Compound	Symmetry	Case	Method	Surface energy σ [J/m²]
Pb6Sc7Hf8N12	C2/m	(001) surface	r2SCAN meta-GGA	0.1